Simulation summary

Within PBE0-D3(BJ)//ωB97X-D3(BJ), the gas-phase dissociative ionization e⁻ + SnH2(thf) → SnH2⁺ (as loosely held pieces) + THF + 2 e⁻ (thf: tetrahydrofuran) (remark: not checked against measurements) is found to have a thermochemical threshold energy at 0 K of 8.44 eV.

Within CCSD(T)//ωB97X-D3(BJ), the gas-phase dissociative ionization e⁻ + Zn(iBu) → Zn + iBu⁺ (rearranged) + 2 e⁻ (remark: not checked against measurements) is found to have a thermochemical threshold energy at 0 K of 7.24 eV.

the gas-phase dissociative ionization e⁻ + GeF4 → GeF3 + F⁺ + 2 e⁻ was studied in B2GP-PLYP-D3(BJ)//ωB97X-D3(BJ) (remark: not checked against measurements), where its thermochemical threshold energy at 0 K equals 22.65 eV.

Within PBE0-D3(BJ)//ωB97X-D3(BJ), H⁻ formation from gaseous SnH2F by electron-induced ion-pair dissociation, leaving SnHF⁺ (remark: not checked against measurements) is found to have a thermochemical threshold energy at 0 K of 10.23 eV.

dissociative electron capture by gaseous HfOCl to give HfCl⁻ and atomic oxygen was studied in PBE0-D3(BJ)//ωB97X-D3(BJ) (remark: not checked against measurements), where its thermochemical threshold energy at 0 K equals 7.03 eV.

the gas-phase ion-pair formation e⁻ + NbCl4(NHMe) → NbCl3(NHMe)⁺ + Cl⁻ + e⁻ was studied in ωB97M-V//ωB97X-D3(BJ) (remark: not checked against measurements), where its thermochemical threshold energy at 0 K equals 6.65 eV.

the gas-phase dissociative ionization e⁻ + Ta(NEtMe)3 → Ta(NEtMe)2⁺ (rearranged) + NEtMe + 2 e⁻ was studied in r2SCAN-D4//ωB97X-D3(BJ) (remark: not checked against measurements; a ground state's spin is unsure), where its thermochemical threshold energy at 0 K equals 8.77 eV.

the gas-phase electron-impact dissociative ionization ZrFCl3 + e⁻ → Cl⁺ + ZrFCl2 + 2e⁻ was studied in PBE0-D3(BJ)//ωB97X-D3(BJ) (remark: not checked against measurements), where its thermochemical threshold energy at 0 K equals 17.88 eV.